First-principles data

A neutral Ge-site vacancy (site 1 of 2) in ordered Ge₂.₅Si₀.₅N₄ in I4̄, tetragonal (28 atoms per supercell, pure elements as reference) was studied in PBE, where its energy of formation equals 7.6 eV.
A neutral Be-on-Mg antisite in BeMgO2 in P3m1 (36-atom cell, from the pure elements) was studied in r²SCAN (remark: doubtful: it includes the strain energy of another functional's geometry), where its energy of formation equals -0.2 eV.
Neutral interstitial B in Pt₃Au₂Ag in Amm2, orthorhombic (36 atoms per supercell, pure elements as reference) was studied in PET-OMat-S (machine-learned potential), where its energy of formation equals -0.1 eV.
A neutral Zr vacancy in ZrVAl6 in P4/mmm (32-atom cell, from the pure elements) was studied in PBEsol, where its energy of formation equals 1.9 eV.
Within PBE, a neutral Al-site vacancy in ordered In₁.₅Al₀.₅O₃ in R3, rhombohedral (40 atoms per supercell, pure elements as reference) is found to have an energy of formation of 12.0 eV.
Within LDA, a neutral O-site vacancy in silicon dioxide in I4/mcm, tetragonal (Si-rich limit, 24-atom supercell) (remark: doubtful: it includes the strain energy of another functional's geometry) is found to have an energy of formation of 1.9 eV.
Within PBE, a neutral Al-site vacancy (next to 11 Al and 1 Cu) in CuAl₇ in Cmmm, orthorhombic (Cu-rich limit, 32-atom supercell) is found to have an energy of formation of 0.6 eV.
A neutral Al-site vacancy in In₂AlN₃ in Cmc2₁, orthorhombic (24 atoms per supercell, pure elements as reference) was studied in AM05 (remark: doubtful: it includes the strain energy of another functional's geometry), where its energy of formation equals 8.8 eV.
Neutral antisite Ta on the Si sublattice (site 1 of 3) in TaSiC₂ in P3m1, trigonal (36 atoms per supercell, pure elements as reference) was studied in LDA (remark: doubtful: it includes the strain energy of another functional's geometry), where its energy of formation equals -0.1 eV.
Within AM05, a neutral C interstitial in wurtzite ZnSe in P63mc (36-atom cell, Zn-rich) (remark: doubtful: it includes the strain energy of another functional's geometry) is found to have an energy of formation of 5.2 eV.
Within PBEsol, a neutral In-site vacancy in InAlO₃ in P6₃/mmc, hexagonal (30 atoms per supercell, pure elements as reference) is found to have an energy of formation of 8.8 eV.
A neutral Ti-site vacancy in Ta₃TiC₄ in P4/mmm, tetragonal (32 atoms per supercell, pure elements as reference) was studied in RPBE (remark: doubtful: it includes the strain energy of another functional's geometry), where its energy of formation equals 5.4 eV.
Within PBE, a neutral S-site vacancy (3-fold site) in ScCuS₂ in P3m1, trigonal (36 atoms per supercell, pure elements as reference) is found to have an energy of formation of 2.8 eV.
A neutral H interstitial in MgZnO2 in R-3m (28-atom cell, from the pure elements) was studied in PBE+D3(BJ), where its energy of formation equals 2.8 eV.
Within MACE-MPA-0 (machine-learned potential), a neutral Zr-site vacancy in ZrTaC₂ in R3̄m, rhombohedral (28 atoms per supercell, pure elements as reference) is found to have an energy of formation of 5.8 eV.
Neutral antisite As on the P sublattice in ordered AlP₀.₅As₀.₅ in Pmn2₁, orthorhombic (32 atoms per supercell, pure elements as reference) was studied in r²SCAN (remark: doubtful: it includes the strain energy of another functional's geometry), where its energy of formation equals 0.2 eV.
A neutral Se vacancy (site 3 of 4) in WMo3Se8 in P-6m2 (36-atom cell, from the pure elements) was studied in PBE+D3(BJ), where its energy of formation equals 3.1 eV.
Neutral antisite Hg on the Se sublattice (next to 4 Hg) in CdHg₂Se₃ in P3m1, trigonal (24 atoms per supercell, pure elements as reference) was studied in r²SCAN, where its energy of formation equals 1.8 eV.
Within PBE, a neutral Hf-site vacancy in HfCoNiSi₂ in I4̄m2, tetragonal (25 atoms per supercell, pure elements as reference) (remark: doubtful: it includes the strain energy of another functional's geometry) is found to have an energy of formation of 3.7 eV.
Neutral interstitial O in ordered Hf₀.₅Zr₀.₅H₂ in Imma, orthorhombic (24 atoms per supercell, pure elements as reference) was studied in PBEsol, where its energy of formation equals -3.1 eV.
Within r²SCAN, a neutral N interstitial in Fe2Ni in Immm (27-atom cell, Fe-rich) (remark: doubtful: it includes the strain energy of another functional's geometry) is found to have an energy of formation of 0.9 eV.
Within AM05, neutral antisite S on the Se sublattice in ordered PbS₀.₅Se₀.₅ in P3m1, trigonal (36 atoms per supercell, pure elements as reference) (remark: doubtful: it includes the strain energy of another functional's geometry) is found to have an energy of formation of 0.0 eV.
A neutral H interstitial in RbMnSb in P4/nmm (under -1.5% of biaxial strain in the (001) plane (on the ordered crystal's own axes), 24-atom cell, from the pure elements) was studied in r2SCAN+rVV10 (remark: doubtful: it includes the strain energy of another functional's geometry), where its energy of formation equals 0.7 eV.
A neutral S-site vacancy (site 1 of 2) in 3R-molybdenum disulphide (biaxially strained by +1.5% in the (0001) plane, supercell of 36 atoms, molybdenum-rich) was studied in PBEsol (remark: doubtful: it includes the strain energy of another functional's geometry), where its energy of formation equals 1.7 eV.
Within SevenNet-l3i5 (machine-learned potential), a neutral Se-site vacancy (next to 3 Mg and 1 Zn) in ordered Mg₀.₅Zn₀.₅Se in R3m, rhombohedral (28 atoms per supercell, pure elements as reference) is found to have an energy of formation of 3.9 eV.
Within PBEsol+D3(BJ), a neutral Ga-on-As antisite in Ga3P2As in Imm2 (30-atom cell, from the pure elements) (remark: doubtful: it includes the strain energy of another functional's geometry) is found to have an energy of formation of 2.3 eV.
Within PBEsol, a neutral Cu-site vacancy in BaCuGaP₂ in I4̄m2, tetragonal (25 atoms per supercell, pure elements as reference) is found to have an energy of formation of 0.6 eV.
Within r2SCAN+rVV10, a neutral Hg interstitial in montroydite (HgO) in Pnma (32-atom cell, Hg-rich) is found to have an energy of formation of 2.6 eV.
A neutral Zn-site vacancy in KZnBi in P4/nmm, tetragonal (24 atoms per supercell, pure elements as reference) was studied in LDA (remark: doubtful: it includes the strain energy of another functional's geometry), where its energy of formation equals 0.6 eV.
A neutral S-site vacancy in tungsten disulphide in P6₃/mmc, hexagonal (S-rich limit, 24-atom supercell) was studied in PBE+D3(BJ), where its energy of formation equals 3.5 eV.
A neutral O-site vacancy in anatase hafnia (Hf-rich limit, 30-atom supercell) was studied in r²SCAN, where its energy of formation equals 1.3 eV.
A neutral Cu interstitial in WMoSe4 in P-6m2 (under +3% of biaxial strain in the (0001) plane, 24-atom cell, from the pure elements) was studied in PET-OMat-S+D3(BJ) (machine-learned potential), where its energy of formation equals 1.2 eV.